Crystal, Case, Theory, Remark, Result
gaseous AlMe(OSiH3), name: methyl(siloxo)aluminium, ωB97X-D3(BJ), -, net Hirshfeld charge on the Al atom 0.46 e; Hirshfeld fragment charge of the CH3 ligand -0.16 e; Hirshfeld charge on the siloxo ligand -0.30 e; Hirshfeld spin population on the Al atom 0.77; Hirshfeld spin population on the methyl ligand 0.16; Hirshfeld spin population on the siloxo ligand 0.07
gaseous AlH2⁺, "singlet, cation of: aluminium dihydride", ωB97X-D3(BJ), -, net Hirshfeld charge on the Al atom 1.08 e; per-atom H Hirshfeld charge -0.04 e
gaseous AlMe2(OiPr)⁻, "doublet, anion of: isopropoxodimethylaluminium (DMAI)", ωB97X-D3(BJ), the ion is at best metastable, net Hirshfeld charge on the Al atom 0.12 e; Hirshfeld charge on each CH3 ligand -0.34 e; Hirshfeld (stockholder) charge of the isopropoxy moiety -0.43 e; Hirshfeld spin population on the Al atom 0.73; lowest Hirshfeld ligand spin population ρs(CH3) 0.08; highest Hirshfeld spin population among the methyl ligands 0.10
gaseous AlH2(SiH3), name: dihydrido(silyl)aluminium, ωB97X-D3(BJ), -, net Hirshfeld charge on the Al atom 0.43 e; q_Hirshfeld of each terminal H on the central Al -0.16 e; net Hirshfeld charge of the SiH3 fragment -0.11 e
gaseous AlOF2, name: difluorooxoaluminium, ωB97X-D3(BJ), -, net Hirshfeld charge on the Al atom 0.82 e; net Hirshfeld charge on the O atom -0.25 e; per-atom F Hirshfeld charge -0.28 e; Hirshfeld spin population on the Al atom 0.05; Hirshfeld spin population on the O atom 0.93; Hirshfeld spin population on each F atom 0.01
gaseous Al(tBu)2, name: bis(tert-butyl)aluminium, ωB97X-D3(BJ), -, net Hirshfeld charge on the Al atom 0.34 e; Hirshfeld charge on each tert-butyl ligand -0.17 e; Hirshfeld spin population on the Al atom 0.73; Hirshfeld spin population on each tert-butyl ligand 0.14
gaseous AlF, name: aluminium monofluoride, ωB97X-D3(BJ), -, net Hirshfeld charge on the Al atom 0.32 e; net Hirshfeld charge on the F atom -0.32 e
gaseous AlCl2(NH3)⁺, "singlet, cation of: amminedichloroaluminium", ωB97X-D3(BJ), -, net Hirshfeld charge on the Al atom 0.70 e; per-atom Cl Hirshfeld charge -0.09 e; Hirshfeld fragment charge of the coordinated ammonia molecule 0.47 e
gaseous Al(OEt)3, name: triethoxoaluminium, ωB97X-D3(BJ), -, net Hirshfeld charge on the Al atom 0.68 e; Hirshfeld charge on each ethoxo ligand -0.23 e
gaseous AlMe2Et, name: ethyldimethylaluminium, ωB97X-D3(BJ), -, net Hirshfeld charge on the Al atom 0.58 e; Hirshfeld charge on each CH3 ligand -0.20 e; ethyl ligand charge (Hirshfeld) -0.19 e
gaseous AlMe2(OH2)⁻, "singlet, in loosely held pieces, anion of: aquadimethylaluminium", ωB97X-D3(BJ), -, net Hirshfeld charge on the Al atom -0.02 e
gaseous AlMe(O2CH)⁻, "singlet, rearranged, anion of: (formato)(methyl)aluminium", ωB97X-D3(BJ), -, net Hirshfeld charge on the Al atom -0.08 e
gaseous AlMe2(OtBu)⁺, "doublet, cation of: (tert-butoxo)dimethylaluminium", ωB97X-D3(BJ), -, net Hirshfeld charge on the Al atom 0.75 e; minimum Hirshfeld partial charge on any one CH3 ligand 0.02 e; maximum Hirshfeld charge on a single methyl ligand 0.28 e; total Hirshfeld charge of the OC(CH₃)₃ fragment -0.06 e; Hirshfeld spin population on the Al atom 0.10; lowest Hirshfeld ligand spin population ρs(CH3) 0.15
gaseous AlMe2(NH2), name: amidodimethylaluminium, ωB97X-D3(BJ), -, net Hirshfeld charge on the Al atom 0.58 e; Hirshfeld charge on each CH3 ligand -0.20 e; net Hirshfeld charge on the amido (NH2) group -0.19 e
gaseous AlMe3(OMe2), name: (dimethyl ether)trimethylaluminium, ωB97X-D3(BJ), -, net Hirshfeld charge on the Al atom 0.43 e; Hirshfeld charge on each CH3 ligand -0.24 e; Hirshfeld charge on the dimethyl ether ligand 0.30 e
gaseous AlMe2(OMe)⁺, "doublet, cation of: methoxodimethylaluminium", ωB97X-D3(BJ), -, net Hirshfeld charge on the Al atom 0.77 e; minimum Hirshfeld partial charge on any one CH3 ligand 0.04 e; maximum Hirshfeld charge on a single methyl ligand 0.29 e; net Hirshfeld charge on the methoxide ligand -0.11 e; Hirshfeld spin population on the Al atom 0.10; lowest Hirshfeld ligand spin population ρs(CH3) 0.17